First-principles data

formula & symmetry & theory & r2SCAN gap without the coupling [eV] \\
\hline
NaLi$_{3}$FeH$_{6}$ & R-3m, #166 & r2SCAN & 1.98 \\
K$_{4}$InI$_{5}$ & I4/mmm, #139 & r2SCAN & 2.18 \\
ScAsO4·H2O & P-1 & r2SCAN & 5.08 \\
B$_{3}$AsO$_{6}$ & C2, #5 & r2SCAN & 5.14 \\
Hf$_{2}$ZrAu$_{4}$Sn$_{4}$ & I-42m, #121 & r2SCAN & 0.52 \\
C15H12N4O4 & P-1 & r2SCAN & 2.61 \\
Cs$_{3}$RbZn$_{2}$Ge$_{2}$ & Pm, #6 & r2SCAN & 0.65 \\
CsTlCeCl$_{6}$ & P-31c, #163 & r2SCAN & 1.50 \\
RbKMoS$_{4}$ & P2$_{1}$/m, #11 & r2SCAN & 1.80 \\
C16H14N4S2 & Pc & r2SCAN & 3.16 \\
Ag3SeF & P21/c & r2SCAN & 0.21 \\
K$_{3}$Ca$_{2}$PaSe$_{6}$ & C2/m, #12 & r2SCAN & 2.08 \\
Cs$_{2}$CdCr$_{4}$O$_{14}$·2H$_{2}$O & P-1, #2 & r2SCAN & 2.98 \\
RbNb$_{3}$O$_{8}$ & Pmmn, #59 & r2SCAN & 3.09 \\
CsLiHgSe$_{2}$ & I-4m2, #119 & r2SCAN & 1.33 \\
RbLiZnH$_{4}$ & P2$_{1}$/m, #11 & r2SCAN & 4.68 \\
SrPa2N4 & Cmcm & r2SCAN & 1.14 \\
C$_{16}$H$_{12}$N$_{8}$PdPtS$_{4}$ & C2/m, #12 & r2SCAN & 1.49 \\
KBeGaCl$_{4}$ & P2$_{1}$/m, #11 & r2SCAN & 4.61 \\
LiSH & Ama2, #40 & r2SCAN & 3.95 \\
MgSO$_{3}$ & P2$_{1}$/c, #14 & r2SCAN & 5.61 \\
C$_{6}$H$_{6}$Au$_{2}$N$_{4}$Sn & C2/c, #15 & r2SCAN & 2.24 \\
NaCd$_{4}$SbP$_{2}$ & R-3m, #166 & r2SCAN & 0.07 \\
Na2MgSiO4 & Pc & r2SCAN & 4.56 \\